Task: estimate the r²SCAN result for YMgCrS₄ in Imma, No. 74.
Answer: mean Bader basin volume (Y) 13.9 Å³, mean Bader basin volume (Mg) 6.7 Å³, mean Bader basin volume (Cr) 10.3 Å³ and mean Bader basin volume (S) 30.3 Å³

Task: estimate the r²SCAN result for Ac₃MoO₆Cl₃ in P6₃/m, No. 176.
Answer: mean Bader basin volume (Ac) 20.7 Å³, mean Bader basin volume (Mo) 9.0 Å³, mean Bader basin volume (O) 12.7 Å³ and mean Bader basin volume (Cl) 26.4 Å³

Task: estimate the r²SCAN result for Y₃HfGa₁₂ in P4/mmm, No. 123.
Answer: mean Bader basin volume (Y) 15.0 Å³, mean Bader basin volume (Hf) 15.4 Å³ and mean Bader basin volume (Ga) 19.7 Å³

Task: estimate the r²SCAN result for NbNiAuAl in P4mm.
Answer: mean Bader basin volume (Nb) 14.7 Å³, mean Bader basin volume (Ni) 16.5 Å³, mean Bader basin volume (Au) 21.5 Å³ and mean Bader basin volume (Al) 6.2 Å³

Task: estimate the r²SCAN result for Hf₂ZrPd₄Sb₄ in I4̄2m, No. 121.
Answer: mean Bader basin volume (Hf) 14.9 Å³, mean Bader basin volume (Zr) 15.1 Å³, mean Bader basin volume (Pd) 22.5 Å³ and mean Bader basin volume (Sb) 28.7 Å³

Task: estimate the r²SCAN result for Y₆AsSe₅ in C2/m, No. 12.
Answer: mean Bader basin volume (Y) 16.1 Å³, mean Bader basin volume (As) 32.8 Å³ and mean Bader basin volume (Se) 32.0 Å³

Task: estimate the r²SCAN result for AgMoO2(AsO4) in P212121.
Answer: mean Bader basin volume (Ag) 20.3 Å³, mean Bader basin volume (Mo) 9.0 Å³, mean Bader basin volume (As) 7.5 Å³ and mean Bader basin volume (O) 14.4 Å³

Task: estimate the r²SCAN result for Ag₃IrF₈ in C2, No. 5.
Answer: mean Bader basin volume (Ag) 18.7 Å³, mean Bader basin volume (Ir) 12.1 Å³ and mean Bader basin volume (F) 13.4 Å³

Task: estimate the r²SCAN+rVV10 result for NaBr₇ in P1̄, No. 2.
Answer: mean Bader basin volume (Na) 10.0 Å³ and mean Bader basin volume (Br) 34.7 Å³

Q: What does r²SCAN give for Ba₃CaSn₂O₉ in P3̄m1, No. 164?
A: The mean Bader basin volume (Ba) is 23.3 Å³, the mean Bader basin volume (Ca) is 10.6 Å³, the mean Bader basin volume (Sn) is 9.5 Å³ and the mean Bader basin volume (O) is 14.3 Å³.

Task: estimate the r²SCAN result for SrIrO₃ in C2/c, No. 15.
Answer: mean Bader basin volume (Sr) 16.8 Å³, mean Bader basin volume (Ir) 12.0 Å³ and mean Bader basin volume (O) 12.9 Å³

Q: What does r²SCAN+rVV10 give for La₅CTe₄ in I4, No. 79?
A: The mean Bader basin volume (La) is 24.4 Å³, the mean Bader basin volume (C) is 24.6 Å³ and the mean Bader basin volume (Te) is 41.7 Å³.

Task: estimate the r²SCAN+U+rVV10 result for CrHP₂O₇·7H₂O in P1̄, No. 2.
Answer: mean Bader basin volume (Cr) 7.6 Å³, mean Bader basin volume (H) 1.6 Å³, mean Bader basin volume (P) 2.8 Å³ and mean Bader basin volume (O) 16.8 Å³

Task: estimate the r²SCAN+rVV10 result for C₁₄H₁₀CoN₆O₄ in Cc, No. 9.
Answer: mean Bader basin volume (Co) 9.4 Å³, mean Bader basin volume (C) 10.3 Å³, mean Bader basin volume (O) 15.7 Å³, mean Bader basin volume (N) 12.5 Å³ and mean Bader basin volume (H) 5.5 Å³

Task: estimate the r²SCAN result for Mn₂Pt₄Cu₃ in C2/m, No. 12.
Answer: mean Bader basin volume (Mn) 10.0 Å³, mean Bader basin volume (Pt) 17.9 Å³ and mean Bader basin volume (Cu) 11.0 Å³

Task: estimate the r²SCAN result for ThPtAs in P3m1, No. 156.
Answer: mean Bader basin volume (Th) 21.5 Å³, mean Bader basin volume (Pt) 23.7 Å³ and mean Bader basin volume (As) 20.1 Å³

Task: estimate the r²SCAN+rVV10 result for K₃Sc₃HfSe₈ in R3̄m, No. 166.
Answer: mean Bader basin volume (K) 21.3 Å³, mean Bader basin volume (Sc) 10.7 Å³, mean Bader basin volume (Hf) 13.3 Å³ and mean Bader basin volume (Se) 36.0 Å³

Task: estimate the r²SCAN+rVV10 result for C12H14O2S in P-1.
Answer: mean Bader basin volume (C) 9.9 Å³, mean Bader basin volume (H) 6.4 Å³, mean Bader basin volume (O) 16.0 Å³ and mean Bader basin volume (S) 16.0 Å³

Task: estimate the r²SCAN+rVV10 result for BiAsO₃ in P2₁/c, No. 14.
Answer: mean Bader basin volume (Bi) 19.1 Å³, mean Bader basin volume (As) 14.1 Å³ and mean Bader basin volume (O) 13.8 Å³

Q: What does r²SCAN give for Ca₁₀InNb₅O₂₄ in P1, No. 1?
A: The mean Bader basin volume (Ca) is 11.6 Å³, the mean Bader basin volume (In) is 11.5 Å³, the mean Bader basin volume (Nb) is 9.0 Å³ and the mean Bader basin volume (O) is 14.0 Å³.

Q: What does r²SCAN give for La₂Rh₄CuSn₃ in P4̄m2, No. 115?
A: The mean Bader basin volume (La) is 22.2 Å³, the mean Bader basin volume (Rh) is 22.0 Å³, the mean Bader basin volume (Cu) is 15.2 Å³ and the mean Bader basin volume (Sn) is 20.5 Å³.

Q: What does r²SCAN give for FeNi₁₂Si₃ in P4/mmm, No. 123?
A: The mean Bader basin volume (Fe) is 9.9 Å³, the mean Bader basin volume (Ni) is 10.5 Å³ and the mean Bader basin volume (Si) is 10.8 Å³.

Q: What does r²SCAN give for Zr₂CuSi in P2₁/m, No. 11?
A: The mean Bader basin volume (Zr) is 15.6 Å³, the mean Bader basin volume (Cu) is 18.7 Å³ and the mean Bader basin volume (Si) is 21.7 Å³.

Q: What does r²SCAN give for VCo2Pt6 in C2/m?
A: The mean Bader basin volume (V) is 9.1 Å³, the mean Bader basin volume (Co) is 10.2 Å³ and the mean Bader basin volume (Pt) is 16.4 Å³.

Task: estimate the r²SCAN result for Hf₆BSb₂ in P6̄2m, No. 189.
Answer: mean Bader basin volume (Hf) 17.3 Å³, mean Bader basin volume (B) 16.3 Å³ and mean Bader basin volume (Sb) 28.6 Å³

Q: What does r²SCAN+rVV10 give for (NH₄)₂SO₃·H₂O in P2₁/c, No. 14?
A: The mean Bader basin volume (N) is 17.3 Å³, the mean Bader basin volume (H) is 2.4 Å³, the mean Bader basin volume (S) is 14.7 Å³ and the mean Bader basin volume (O) is 18.0 Å³.

Task: estimate the r²SCAN+rVV10 result for Sr6Se5 in C2/m.
Answer: mean Bader basin volume (Sr) 21.9 Å³ and mean Bader basin volume (Se) 41.9 Å³

Q: What does r²SCAN give for olivine-type calcium orthogermanate?
A: The mean Bader basin volume (Ca) is 12.2 Å³, the mean Bader basin volume (Ge) is 8.3 Å³ and the mean Bader basin volume (O) is 17.1 Å³.

Q: What does r²SCAN+rVV10 give for C₁₅H₁₂F₂N₄O in P1̄, No. 2?
A: The mean Bader basin volume (C) is 10.0 Å³, the mean Bader basin volume (H) is 6.0 Å³, the mean Bader basin volume (O) is 17.2 Å³, the mean Bader basin volume (N) is 13.1 Å³ and the mean Bader basin volume (F) is 15.6 Å³.

Task: estimate the r²SCAN+U result for tavorite-type lithium cobalt fluorosulfate.
Answer: mean Bader basin volume (Li) 3.3 Å³, mean Bader basin volume (Co) 9.2 Å³, mean Bader basin volume (S) 3.4 Å³, mean Bader basin volume (O) 14.8 Å³ and mean Bader basin volume (F) 13.6 Å³

Q: What does r²SCAN give for BaLa2(Te3O8)(TeO3)2 in C2/c?
A: The mean Bader basin volume (Ba) is 23.8 Å³, the mean Bader basin volume (La) is 18.2 Å³, the mean Bader basin volume (Te) is 19.6 Å³ and the mean Bader basin volume (O) is 14.9 Å³.

Task: estimate the r²SCAN result for HfFeZn11 in C2/m.
Answer: mean Bader basin volume (Hf) 16.4 Å³, mean Bader basin volume (Fe) 13.0 Å³ and mean Bader basin volume (Zn) 14.3 Å³